Calculated properties

According to r²SCAN, the barium osmium nitride Ba2OsN4 (No. 11) has a barium 5p occupation number per atom of 6.0, a barium 5p band centre (filled states only, valence band top at zero) of -11.41 eV, an osmium 5d occupation number per atom of 5.1, an osmium 5d band centre (filled states only, valence band top at zero) of -4.55 eV, a nitrogen 2p occupation number per atom of 4.2 and a nitrogen 2p band centre (filled states only, valence band top at zero) of -1.83 eV.
According to r2SCAN shifted to the HSE06 gap, the barium strontium zinc fluoride BaSrZnF6 (No. 163) has a photon energy at which the direct absorption coefficient reaches 1 μm⁻¹ of 8.53 eV, a theoretical onset–gap separation (E_onset − E_gap) of 1.08 eV, a photon energy at which the direct absorption coefficient reaches 10 μm⁻¹ of 9.07 eV, an α_direct at λ = 589 nm of 0.00 per μm and a η_max of an ideal 0.5 μm thick solar cell (direct transitions only) of 0.0 %.
According to r²SCAN, the silver gallium antimonide Ag6GaSb (No. 123) has a bulk elastic modulus of 92 GPa.
At the r2SCAN+rVV10 level, Po3Br (No. 2) shows a mean net atomic charge of Po from Bader analysis of 0.21 e and a mean net atomic charge of Br from Bader analysis of -0.62 e.
According to r2SCAN+rVV10, C11H15BO3 (No. 2) has an average Bader volume per C atom of 9.9 Å³, an average Bader volume per H atom of 6.1 Å³, an average Bader volume per B atom of 2.1 Å³ and an average Bader volume per O atom of 17.5 Å³.
According to r²SCAN, Y8GaSe4S3 (No. 166) has a width of the energy range where the principal components of Re ε differ in sign of 0.00 eV and a mean ε2 over 800–2500 nm (interband only, no Drude term) of 18.
At the r2SCAN+rVV10 level, the cesium potassium gallium chloride CsKGa2Cl8 (No. 148) shows a mh* (ab plane) of 12 mₑ and a mh* (∥ c) of 10 mₑ.
At the r2SCAN+rVV10 level, the silver mercury chloride Ag4HgCl7 (No. 2) shows a formation energy of -0.70 eV/atom.
At the r2SCAN+rVV10 level, the barium silver gold antimonide Ba2Ag3AuSb4 (No. 115) shows a Ba 5d PDOS at EF (states/eV/Ba atom) of 0.22, an Ag 4d PDOS at EF (states/eV/Ag atom) of 0.091, an Au 5d PDOS at EF (states/eV/Au atom) of 0.15, a Sb 5s PDOS at EF (states/eV/Sb atom) of 0.031 and a Sb 5p PDOS at EF (states/eV/Sb atom) of 0.53.
At the r²SCAN level, the magnesium nickel germanide MgNi6Ge6 (No. 191) shows a density of electronic states at εF of 0.54 per eV per atom.
According to r2SCAN+rVV10, the cesium tin sulfide Cs2SnS3 (No. 12) has a density of states effective mass for electrons of 0.52 mₑ, an effective DOS Nc (T = 300 K) of 9.4e+18 cm⁻³, an energy distance from the lowest conduction band to the next of 0.17 eV, an effective hole mass of 2.5 mₑ, a mdh* of 2.8 mₑ and a VB effective density of states at 300 K of 1.2e+20 cm⁻³.
According to r²SCAN, the scandium nickel germanide Sc9Ni5Ge8 (No. 71) has an interband ε2 at 0.5 eV of 40, an interband ε2 at 0.75 eV of 39, an interband ε2 at 1 eV of 32, an interband ε2 at 1.25 eV of 25, an interband ε2 at 1.5 eV of 22 and an interband ε2 at 2 eV of 17.
According to r2SCAN+rVV10, La6SbAs2Se3 (No. 12) has a density of electronic states at εF of 0.40 per eV per atom.
According to r2SCAN+U, CoFePaO6 (P42nm) has a mh* (ab plane) of 1.1 mₑ and a mh* (∥ c) of 3.1 mₑ.
According to r²SCAN, BaSr2In4 intermetallic (No. 71) has a bulk elastic modulus of 29 GPa.
At the HSE06 level, C16H8Br2O4 (C2/c) shows a theoretical band gap of 4.35 eV.